* bare Cu(100), surface Cu atom (bonded to 8 Cu, and to N of the adsorbate; 0.2 Å above the adsorbate-free surface's top heavy atom; one of 2 alike) beside intact adsorbed SiMe2(NMe2)2, coverage 0.99 per nm²: PBEsol ΔSCF on r²SCAN+rVV10 geometries (remark: its lab check passed, but had no case like this) Cu 2p3/2 core-level binding energy relative to E$_F$ (calibrated against one experimental peak) 932.37 eV, Cu 2p3/2 binding energy shift relative to the substrate peak -0.44 eV